Relaxed structures from a DFT study of P on C's site next to vanadium (V, which isn't a vacancy) on Si's site in SiC (P63mc)

They can include metastable forms and reference structures, such as a clean host or a free molecule. Learned potentials proposed many of the starting structures, and made any amorphous part.

A periodic cell (C199PSi199V, charge +1, net moment 1 μB), relaxed in DD-r2SCAN (15.1% exact exchange):
400
Lattice="15.3472 0 0 -7.6736 13.291 0 0 0 20.0951" pbc="T T T"
Si 0 0 -0.001
Si 3.068 0 -0.001
Si 6.138 0.001 0.001
Si 9.208 0.001 0
Si -1.534 2.659 -0.001
Si 1.534 2.659 0
Si 4.604 2.658 0.001
Si 7.673 2.658 0
Si 10.742 2.658 0
Si -3.069 5.317 0.001
Si 0 5.317 0
Si 3.068 5.317 0.001
Si 6.139 5.316 0.001
Si 9.207 5.316 0.001
Si -4.604 7.976 -0.001
Si -1.535 7.975 0
Si 1.534 7.975 0
Si 4.603 7.976 0
Si 7.673 7.976 -0.001
Si -6.139 10.633 -0.001
Si -3.07 10.632 -0.001
Si 0 10.632 0.001
Si 3.069 10.632 -0.001
Si 6.139 10.633 -0.001
C 0 0 1.882
C 3.068 0 1.881
C 6.139 0.002 1.887
C 9.208 0.002 1.886
C 12.279 -0.001 1.879
C -1.534 2.659 1.881
C 1.534 2.659 1.883
C 4.606 2.658 1.887
C 7.674 2.658 1.887
C 10.742 2.657 1.886
C -3.069 5.317 1.883
C 0 5.317 1.884
C 3.069 5.317 1.884
C 6.14 5.315 1.887
C 9.207 5.315 1.887
C -4.604 7.975 1.882
C -1.535 7.975 1.883
C 1.535 7.975 1.884
C 4.604 7.975 1.883
C 7.673 7.976 1.881
C -6.139 10.633 1.882
C -3.07 10.632 1.882
C 0 10.632 1.883
C 3.07 10.632 1.881
C 6.139 10.633 1.882
Si 0 1.771 2.509
Si 3.067 1.771 2.507
Si 6.142 1.774 2.515
Si 9.206 1.774 2.515
Si 12.281 1.77 2.505
Si -1.534 4.43 2.51
Si 1.534 4.43 2.511
Si 4.602 4.431 2.509
Si 7.674 4.427 2.515
Si 10.745 4.431 2.509
Si -3.069 7.089 2.51
Si 0 7.089 2.511
Si 3.069 7.089 2.511
Si 6.139 7.091 2.507
Si 9.208 7.092 2.507
Si -4.605 9.747 2.509
Si -1.535 9.746 2.51
Si 1.535 9.746 2.51
Si 4.605 9.747 2.509
Si 7.674 9.748 2.509
Si -6.14 12.405 2.509
Si -3.072 12.404 2.507
Si 0 12.403 2.509
Si 3.073 12.403 2.505
Si 6.14 12.404 2.509
C 0.001 1.771 4.398
C 3.066 1.769 4.396
C 6.143 1.774 4.418
C 9.206 1.773 4.417
C 12.283 1.768 4.393
C -1.534 4.43 4.401
C 1.535 4.43 4.401
C 4.603 4.431 4.4
C 7.674 4.425 4.418
C 10.745 4.431 4.398
C -3.069 7.089 4.401
C 0 7.089 4.401
C 3.07 7.089 4.401
C 6.14 7.093 4.396
C 9.208 7.094 4.394
C -4.605 9.747 4.398
C -1.535 9.747 4.401
C 1.536 9.747 4.401
C 4.606 9.747 4.398
C 7.674 9.748 4.4
C -6.14 12.404 4.4
C -3.074 12.403 4.394
C 0 12.403 4.398
C 3.076 12.402 4.393
C 6.141 12.404 4.399
Si 0 -0.001 5.019
Si -1.532 2.657 5.017
Si 1.532 2.657 5.018
Si 4.594 2.657 5.008
Si 7.676 2.657 5.046
Si 10.756 2.656 5.007
Si -3.067 5.318 5.02
Si 0 5.317 5.021
Si 3.067 5.318 5.02
Si 6.135 5.326 5.008
Si 9.214 5.327 5.009
Si -4.603 7.977 5.017
Si -1.534 7.974 5.021
Si 1.534 7.975 5.021
Si 4.604 7.977 5.018
Si 7.674 7.978 5.018
Si -6.139 10.633 5.019
Si -3.071 10.631 5.017
Si 0 10.63 5.02
Si 3.072 10.631 5.017
Si 6.14 10.633 5.019
Si -4.607 13.289 5.018
Si -1.541 13.281 5.009
Si 1.543 13.281 5.007
Si 4.608 13.289 5.017
C -1.528 2.655 6.901
C 1.53 2.656 6.902
C 4.583 2.652 6.892
C 10.769 2.65 6.883
C -3.067 5.317 6.906
C 0 5.316 6.905
C 3.068 5.318 6.907
C 6.134 5.338 6.892
C 9.215 5.339 6.887
C -4.603 7.98 6.902
C -1.535 7.975 6.905
C 1.535 7.975 6.905
C 4.604 7.98 6.902
C 7.674 7.978 6.904
C -6.14 10.633 6.905
C -3.074 10.629 6.902
C 0 10.631 6.906
C 3.075 10.629 6.901
C 6.141 10.633 6.905
C -7.673 13.29 6.905
C -4.607 13.29 6.904
C -1.551 13.274 6.887
C 1.555 13.272 6.883
C 4.608 13.289 6.903
C 7.681 2.654 7.012
Si 7.678 0.788 7.504
Si 1.532 0.885 7.533
Si 4.598 0.879 7.529
Si 10.751 0.882 7.526
Si 13.816 0.885 7.533
Si 0 3.545 7.531
Si 3.05 3.546 7.533
Si 12.295 3.545 7.531
Si 6.066 3.586 7.488
Si 9.296 3.59 7.505
Si -1.533 6.204 7.534
Si 1.531 6.205 7.534
Si 4.593 6.218 7.533
Si 7.677 6.211 7.529
Si 10.753 6.217 7.532
Si -3.069 8.861 7.532
Si 0 8.858 7.534
Si 3.069 8.861 7.531
Si 6.139 8.864 7.533
Si 9.21 8.864 7.533
Si -4.606 11.516 7.533
Si -1.542 11.503 7.532
Si 1.543 11.503 7.531
Si 4.607 11.517 7.533
Si 7.674 11.519 7.534
C 7.677 0.725 9.362
C 1.532 0.885 9.425
C 4.601 0.883 9.423
C 10.746 0.884 9.421
C 13.815 0.885 9.424
V 7.625 2.686 9.404
C -0.002 3.547 9.421
C 3.038 3.546 9.424
C 12.304 3.545 9.422
C 5.988 3.632 9.389
C 9.349 3.622 9.362
C -1.532 6.204 9.424
C 1.531 6.205 9.425
C 4.587 6.229 9.424
C 7.675 6.207 9.423
C 10.757 6.226 9.423
C -3.068 8.86 9.421
C -0.001 8.858 9.424
C 3.066 8.861 9.421
C 6.138 8.864 9.425
C 9.209 8.864 9.425
C -4.607 11.516 9.425
C -1.548 11.495 9.423
C 1.548 11.496 9.422
C 4.606 11.517 9.424
C 7.673 11.519 9.425
Si -1.523 2.657 10.046
Si 1.516 2.656 10.047
Si 10.779 2.658 10.043
Si -3.064 5.32 10.044
Si -0.001 5.318 10.045
Si 3.06 5.322 10.046
Si 9.229 5.345 10.044
Si -4.598 7.987 10.046
Si -1.534 7.974 10.045
Si 1.533 7.975 10.045
Si 4.597 7.992 10.047
Si 7.675 7.986 10.046
Si -3.077 10.621 10.046
Si 0 10.626 10.044
Si 3.077 10.623 10.046
Si 6.14 10.635 10.047
Si 9.206 10.634 10.047
Si -4.613 13.285 10.046
Si -1.549 13.259 10.044
Si 1.553 13.26 10.043
Si 4.611 13.287 10.045
Si 7.673 13.289 10.047
Si 4.548 2.648 10.051
Si 6.119 5.37 10.051
P 7.664 2.664 11.708
C -0.001 0 11.932
C -1.52 2.66 11.931
C 1.516 2.66 11.931
C 4.546 2.66 11.934
C 10.796 2.66 11.931
C -3.066 5.319 11.93
C -0.001 5.319 11.93
C 3.064 5.32 11.931
C 6.109 5.366 11.934
C 9.237 5.364 11.931
C -4.595 7.989 11.93
C -1.534 7.974 11.93
C 1.532 7.974 11.93
C 4.594 7.99 11.931
C 7.673 7.983 11.933
C -6.14 10.633 11.932
C -3.077 10.618 11.93
C -0.001 10.629 11.93
C 3.076 10.619 11.931
C 6.139 10.634 11.932
C -1.562 13.243 11.931
C 1.56 13.244 11.931
C -4.612 13.287 11.933
C 4.61 13.288 11.932
Si 5.967 1.672 12.607
Si 9.376 1.676 12.599
Si -0.002 1.771 12.565
Si 3.026 1.769 12.566
Si 12.316 1.77 12.564
Si -1.531 4.432 12.561
Si 1.528 4.432 12.562
Si 4.59 4.439 12.57
Si 10.754 4.438 12.568
Si 7.674 4.629 12.606
Si -3.067 7.092 12.561
Si -0.001 7.089 12.56
Si 3.065 7.094 12.562
Si 6.12 7.128 12.566
Si 9.226 7.125 12.564
Si -4.606 9.748 12.564
Si -1.537 9.742 12.561
Si 1.535 9.743 12.561
Si 4.604 9.75 12.565
Si 7.673 9.754 12.562
Si -6.146 12.402 12.562
Si -3.092 12.371 12.564
Si -0.001 12.392 12.568
Si 3.091 12.373 12.564
Si 6.143 12.403 12.562
C -0.001 7.089 14.45
C -0.001 1.772 14.453
C 3.061 1.771 14.454
C 6.118 1.762 14.465
C 9.223 1.764 14.46
C 12.283 1.771 14.453
C -1.535 4.431 14.451
C 1.533 4.431 14.451
C 4.603 4.431 14.456
C 10.742 4.431 14.455
C 7.672 4.454 14.465
C -3.07 7.09 14.451
C 3.068 7.09 14.451
C 6.135 7.097 14.454
C 9.21 7.096 14.453
C -4.606 9.748 14.453
C -1.536 9.747 14.451
C 1.534 9.747 14.451
C 4.604 9.748 14.453
C 7.673 9.749 14.451
C -6.142 12.404 14.451
C -3.075 12.4 14.453
C -0.001 12.405 14.455
C 3.073 12.4 14.453
C 6.139 12.405 14.451
Si -0.001 0 15.075
Si -1.532 2.66 15.077
Si 1.529 2.66 15.077
Si 4.587 2.662 15.087
Si 7.671 2.659 15.052
Si 10.756 2.662 15.084
Si -3.066 5.319 15.075
Si -0.001 5.318 15.073
Si 3.064 5.32 15.076
Si 6.128 5.329 15.087
Si 9.218 5.329 15.086
Si -4.601 7.978 15.077
Si -1.535 7.975 15.073
Si 1.533 7.975 15.073
Si 4.6 7.979 15.077
Si 7.673 7.981 15.076
Si -6.14 10.634 15.075
Si -3.071 10.629 15.077
Si -0.001 10.629 15.075
Si 3.07 10.629 15.077
Si 6.139 10.634 15.075
Si -4.61 13.288 15.076
Si -1.541 13.277 15.086
Si 1.538 13.278 15.084
Si 4.608 13.289 15.076
C 7.673 2.659 16.94
C -0.001 0 16.956
C 3.068 0 16.957
C 12.278 0 16.957
C -1.535 2.659 16.958
C 1.533 2.659 16.959
C 4.6 2.659 16.962
C 10.745 2.659 16.96
C -3.069 5.317 16.957
C -0.001 5.317 16.956
C 3.068 5.317 16.958
C 6.136 5.319 16.962
C 9.209 5.319 16.962
C -4.604 7.975 16.958
C -1.535 7.975 16.956
C 1.534 7.975 16.956
C 4.602 7.975 16.959
C 7.673 7.976 16.957
C -6.14 10.633 16.957
C -3.07 10.632 16.958
C -0.001 10.633 16.957
C 3.068 10.632 16.958
C 6.138 10.633 16.956
C -1.537 13.289 16.962
C 1.535 13.289 16.96
Si 1.533 0.887 17.586
Si 4.601 0.885 17.588
Si 7.673 0.887 17.583
Si 10.744 0.885 17.587
Si 13.813 0.887 17.586
Si -0.001 3.546 17.587
Si 3.066 3.546 17.59
Si 6.138 3.545 17.584
Si 9.207 3.545 17.583
Si 12.28 3.546 17.589
Si -1.534 6.204 17.586
Si 1.533 6.204 17.586
Si 4.6 6.205 17.59
Si 7.673 6.206 17.588
Si 10.745 6.205 17.589
Si -3.069 8.86 17.587
Si -0.001 8.86 17.586
Si 3.068 8.861 17.587
Si 6.138 8.862 17.586
Si 9.208 8.862 17.586
Si -4.605 11.518 17.586
Si -1.535 11.516 17.589
Si 1.534 11.516 17.589
Si 4.604 11.518 17.586
Si 7.673 11.519 17.585
C 1.534 0.887 19.474
C 4.603 0.886 19.476
C 7.673 0.888 19.473
C 10.743 0.886 19.475
C 13.813 0.887 19.473
C 0 3.545 19.474
C 3.069 3.545 19.477
C 6.14 3.544 19.474
C 9.206 3.544 19.473
C 12.277 3.545 19.476
C -1.535 6.203 19.474
C 1.534 6.203 19.475
C 4.604 6.202 19.477
C 7.673 6.203 19.476
C 10.743 6.202 19.477
C -3.069 8.861 19.474
C 0 8.861 19.474
C 3.068 8.86 19.474
C 6.138 8.861 19.474
C 9.208 8.861 19.474
C -4.604 11.519 19.474
C -1.535 11.519 19.477
C 1.534 11.519 19.476
C 4.604 11.519 19.473
C 7.673 11.519 19.474
Si 12.279 -0.001 20.093

A periodic cell (C199PSi199V, net moment 2 μB), relaxed in DD-r2SCAN (15.1% exact exchange):
400
Lattice="15.3472 0 0 -7.6736 13.291 0 0 0 20.0951" pbc="T T T"
Si -0.001 0 -0.001
Si 3.068 0 -0.002
Si 6.138 0.001 0.001
Si 9.208 0.001 0.001
Si 12.278 0 -0.002
Si -1.534 2.659 0
Si 1.533 2.659 0
Si 4.604 2.658 0.001
Si 7.673 2.659 0.002
Si 10.742 2.658 0.001
Si -3.069 5.318 0.002
Si -0.001 5.317 0.001
Si 3.068 5.318 0.002
Si 6.139 5.316 0.001
Si 9.207 5.316 0.001
Si -4.604 7.976 0
Si -1.535 7.975 0.001
Si 1.534 7.975 0.001
Si 4.603 7.976 0
Si 7.673 7.977 -0.002
Si -6.139 10.633 -0.001
Si -3.07 10.632 0
Si -0.001 10.632 0.002
Si 3.069 10.632 0
Si 6.138 10.633 -0.001
C -0.001 0 1.881
C 3.067 -0.001 1.879
C 6.138 0.002 1.885
C 9.208 0.002 1.885
C 12.279 -0.001 1.879
C -1.534 2.659 1.881
C 1.533 2.659 1.881
C 4.605 2.658 1.885
C 7.673 2.659 1.885
C 10.741 2.658 1.885
C -3.069 5.317 1.883
C -0.001 5.317 1.884
C 3.068 5.317 1.883
C 6.14 5.316 1.885
C 9.206 5.316 1.885
C -4.604 7.976 1.881
C -1.535 7.975 1.884
C 1.534 7.975 1.884
C 4.603 7.976 1.881
C 7.673 7.977 1.879
C -6.14 10.633 1.881
C -3.07 10.632 1.881
C -0.001 10.632 1.883
C 3.069 10.632 1.881
C 6.139 10.633 1.881
Si -0.001 1.772 2.51
Si 3.067 1.771 2.507
Si 6.142 1.775 2.518
Si 9.204 1.775 2.518
Si 12.28 1.771 2.507
Si -1.535 4.431 2.512
Si 1.534 4.431 2.512
Si 4.602 4.432 2.511
Si 7.673 4.427 2.518
Si 10.744 4.432 2.511
Si -3.07 7.089 2.512
Si -0.001 7.089 2.513
Si 3.069 7.089 2.512
Si 6.139 7.092 2.507
Si 9.207 7.092 2.507
Si -4.605 9.748 2.51
Si -1.535 9.747 2.512
Si 1.534 9.747 2.512
Si 4.604 9.748 2.51
Si 7.673 9.748 2.51
Si -6.14 12.405 2.51
Si -3.073 12.404 2.507
Si -0.001 12.404 2.511
Si 3.072 12.404 2.507
Si 6.139 12.405 2.51
C -0.001 1.771 4.398
C 3.064 1.769 4.392
C 6.142 1.775 4.413
C 9.204 1.775 4.413
C 12.283 1.769 4.392
C -1.535 4.43 4.401
C 1.534 4.43 4.401
C 4.602 4.432 4.397
C 7.673 4.426 4.413
C 10.744 4.432 4.397
C -3.07 7.089 4.401
C -0.001 7.089 4.402
C 3.069 7.089 4.401
C 6.139 7.095 4.392
C 9.207 7.095 4.392
C -4.606 9.748 4.398
C -1.536 9.747 4.401
C 1.535 9.747 4.401
C 4.605 9.748 4.398
C 7.673 9.749 4.399
C -6.141 12.405 4.399
C -3.076 12.403 4.392
C -0.001 12.403 4.397
C 3.075 12.403 4.392
C 6.14 12.405 4.399
Si -0.001 0 5.021
Si 3.066 -0.001 5.019
Si 12.28 -0.001 5.019
Si -1.533 2.657 5.019
Si 1.532 2.657 5.019
Si 4.594 2.656 5.011
Si 10.752 2.656 5.011
Si -3.07 5.317 5.023
Si -0.001 5.317 5.023
Si 3.069 5.317 5.023
Si 6.136 5.327 5.011
Si 9.21 5.327 5.011
Si -4.605 7.977 5.019
Si -1.535 7.975 5.023
Si 1.534 7.975 5.023
Si 4.604 7.977 5.019
Si 7.673 7.978 5.019
Si -6.14 10.634 5.021
Si -3.072 10.633 5.019
Si -0.001 10.633 5.023
Si 3.071 10.633 5.019
Si 6.139 10.634 5.021
Si -1.543 13.284 5.011
Si 1.542 13.284 5.011
Si 7.673 2.659 5.062
C -0.001 -0.001 6.905
C -1.53 2.656 6.901
C 1.529 2.656 6.901
C 4.579 2.651 6.88
C 10.767 2.651 6.88
C -3.069 5.317 6.907
C -0.001 5.317 6.906
C 3.068 5.317 6.907
C 6.133 5.342 6.88
C 9.213 5.342 6.88
C -4.604 7.981 6.901
C -1.535 7.975 6.906
C 1.534 7.975 6.906
C 4.603 7.981 6.901
C 7.673 7.979 6.903
C -6.141 10.634 6.905
C -3.075 10.63 6.901
C -0.001 10.632 6.907
C 3.074 10.63 6.901
C 6.139 10.634 6.905
C -4.608 13.29 6.903
C -1.554 13.274 6.88
C 1.553 13.274 6.88
C 4.607 13.29 6.903
C 7.673 2.659 6.996
Si 7.673 0.799 7.513
Si 1.532 0.886 7.533
Si 4.602 0.885 7.527
Si 10.745 0.885 7.527
Si 13.814 0.886 7.533
Si -0.001 3.544 7.532
Si 3.056 3.543 7.534
Si 12.29 3.543 7.534
Si 6.062 3.589 7.513
Si 9.284 3.589 7.513
Si -1.534 6.203 7.535
Si 1.533 6.203 7.535
Si 4.599 6.215 7.534
Si 7.673 6.205 7.527
Si 10.747 6.215 7.534
Si -3.071 8.862 7.532
Si -0.001 8.86 7.535
Si 3.07 8.862 7.532
Si 6.138 8.863 7.533
Si 9.208 8.863 7.533
Si -4.606 11.518 7.533
Si -1.543 11.509 7.534
Si 1.542 11.509 7.534
Si 4.605 11.518 7.533
Si 7.673 11.519 7.534
C 7.673 0.672 9.345
C 5.953 3.652 9.345
C 9.394 3.652 9.345
C 1.531 0.885 9.425
C 4.603 0.886 9.422
C 10.743 0.886 9.422
C 13.815 0.885 9.425
C -0.001 3.546 9.422
C 3.031 3.544 9.424
C 12.315 3.544 9.424
C -1.532 6.205 9.425
C 1.531 6.205 9.425
C 4.586 6.236 9.424
C 7.673 6.203 9.422
C 10.76 6.236 9.424
C -3.069 8.86 9.422
C -0.001 8.857 9.425
C 3.067 8.86 9.422
C 6.138 8.864 9.425
C 9.208 8.864 9.425
C -4.608 11.517 9.425
C -1.555 11.487 9.424
C 1.554 11.487 9.424
C 4.606 11.517 9.425
C 7.673 11.519 9.425
V 7.673 2.659 9.459
Si 3.067 -0.001 10.044
Si 12.279 -0.001 10.044
Si -1.52 2.658 10.045
Si 1.519 2.658 10.045
Si 4.571 2.669 10.039
Si 10.775 2.669 10.039
Si -3.065 5.319 10.041
Si -0.001 5.317 10.044
Si 3.064 5.319 10.041
Si 6.113 5.34 10.039
Si 9.233 5.34 10.039
Si -4.598 7.988 10.045
Si -1.535 7.975 10.044
Si 1.534 7.975 10.044
Si 4.597 7.988 10.045
Si 7.673 7.977 10.044
Si -6.141 10.634 10.046
Si -3.078 10.621 10.045
Si -0.001 10.628 10.041
Si 3.077 10.621 10.045
Si 6.14 10.634 10.046
Si -7.674 13.289 10.046
Si -1.543 13.258 10.039
Si 1.542 13.258 10.039
P 7.673 2.659 11.738
C -0.001 0 11.932
C -1.518 2.659 11.932
C 1.517 2.659 11.932
C 4.547 2.659 11.934
C 10.799 2.659 11.934
C -3.066 5.319 11.931
C -0.001 5.318 11.93
C 3.065 5.319 11.931
C 6.11 5.365 11.934
C 9.237 5.365 11.934
C -4.596 7.99 11.932
C -1.534 7.974 11.93
C 1.533 7.974 11.93
C 4.594 7.99 11.932
C 7.673 7.983 11.933
C -6.14 10.634 11.932
C -3.078 10.618 11.932
C -0.001 10.629 11.931
C 3.077 10.618 11.932
C 6.139 10.634 11.932
C -1.563 13.242 11.934
C 1.562 13.242 11.934
C -4.611 13.288 11.933
C 4.61 13.288 11.933
Si 5.972 1.677 12.609
Si 9.374 1.677 12.609
Si -0.001 1.771 12.563
Si 3.031 1.771 12.562
Si 12.315 1.771 12.562
Si -1.532 4.432 12.559
Si 1.531 4.432 12.559
Si 4.595 4.436 12.566
Si 10.751 4.436 12.566
Si 7.673 4.622 12.609
Si -3.067 7.092 12.559
Si -0.001 7.089 12.558
Si 3.066 7.092 12.559
Si 6.121 7.122 12.562
Si 9.226 7.122 12.562
Si -4.606 9.748 12.563
Si -1.536 9.744 12.559
Si 1.535 9.744 12.559
Si 4.605 9.748 12.563
Si 7.673 9.752 12.56
Si -6.144 12.403 12.56
Si -3.09 12.373 12.562
Si -0.001 12.395 12.566
Si 3.089 12.373 12.562
Si 6.143 12.403 12.56
C -0.001 7.089 14.449
C -0.001 1.771 14.454
C 3.061 1.771 14.454
C 6.116 1.76 14.473
C 9.23 1.76 14.473
C 12.285 1.771 14.454
C -1.535 4.431 14.451
C 1.534 4.431 14.451
C 4.604 4.431 14.457
C 10.742 4.431 14.457
C 7.673 4.456 14.473
C -3.07 7.09 14.451
C 3.069 7.09 14.451
C 6.136 7.097 14.454
C 9.21 7.097 14.454
C -4.606 9.748 14.454
C -1.536 9.747 14.451
C 1.535 9.747 14.451
C 4.605 9.748 14.454
C 7.673 9.749 14.451
C -6.141 12.404 14.451
C -3.075 12.399 14.454
C -0.001 12.405 14.457
C 3.074 12.399 14.454
C 6.14 12.404 14.451
Si -0.001 0 15.073
Si -1.531 2.659 15.075
Si 1.53 2.659 15.075
Si 4.589 2.661 15.087
Si 7.673 2.659 15.052
Si 10.758 2.661 15.087
Si -3.067 5.319 15.074
Si -0.001 5.318 15.071
Si 3.066 5.319 15.074
Si 6.129 5.329 15.087
Si 9.217 5.329 15.087
Si -4.602 7.978 15.075
Si -1.534 7.975 15.071
Si 1.533 7.975 15.071
Si 4.601 7.978 15.075
Si 7.673 7.98 15.074
Si -6.14 10.634 15.073
Si -3.071 10.629 15.075
Si -0.001 10.63 15.074
Si 3.07 10.629 15.075
Si 6.139 10.634 15.073
Si -4.609 13.289 15.074
Si -1.541 13.277 15.087
Si 1.54 13.277 15.087
Si 4.608 13.289 15.074
C 7.673 2.659 16.943
C -0.001 0 16.956
C 3.068 0 16.957
C 12.278 0 16.957
C -1.534 2.66 16.958
C 1.533 2.66 16.958
C 4.6 2.66 16.964
C 10.747 2.66 16.964
C -3.069 5.317 16.958
C -0.001 5.317 16.956
C 3.068 5.317 16.958
C 6.135 5.32 16.964
C 9.211 5.32 16.964
C -4.603 7.975 16.958
C -1.535 7.975 16.956
C 1.534 7.975 16.956
C 4.602 7.975 16.958
C 7.673 7.976 16.957
C -6.14 10.633 16.956
C -3.069 10.632 16.958
C -0.001 10.632 16.958
C 3.068 10.632 16.958
C 6.139 10.633 16.956
C -1.536 13.287 16.964
C 1.535 13.287 16.964
Si 1.533 0.887 17.585
Si 4.602 0.885 17.588
Si 7.673 0.887 17.584
Si 10.745 0.885 17.588
Si 13.813 0.887 17.585
Si -0.001 3.546 17.586
Si 3.066 3.547 17.59
Si 6.138 3.545 17.584
Si 9.208 3.545 17.584
Si 12.28 3.547 17.59
Si -1.534 6.204 17.585
Si 1.533 6.204 17.585
Si 4.601 6.204 17.59
Si 7.673 6.205 17.588
Si 10.746 6.204 17.59
Si -3.069 8.86 17.586
Si -0.001 8.86 17.585
Si 3.068 8.86 17.586
Si 6.138 8.862 17.585
Si 9.209 8.862 17.585
Si -4.605 11.518 17.585
Si -1.535 11.516 17.59
Si 1.534 11.516 17.59
Si 4.604 11.518 17.585
Si 7.673 11.519 17.585
C 1.534 0.887 19.473
C 4.603 0.886 19.476
C 7.673 0.888 19.474
C 10.743 0.886 19.476
C 13.812 0.887 19.473
C -0.001 3.546 19.474
C 3.069 3.545 19.477
C 6.14 3.544 19.474
C 9.207 3.544 19.474
C 12.277 3.545 19.477
C -1.535 6.203 19.474
C 1.534 6.203 19.474
C 4.603 6.203 19.477
C 7.673 6.203 19.476
C 10.743 6.203 19.477
C -3.069 8.861 19.474
C -0.001 8.861 19.474
C 3.068 8.861 19.474
C 6.138 8.861 19.473
C 9.208 8.861 19.473
C -4.605 11.519 19.473
C -1.535 11.519 19.477
C 1.534 11.519 19.477
C 4.603 11.519 19.473
C 7.673 11.519 19.473
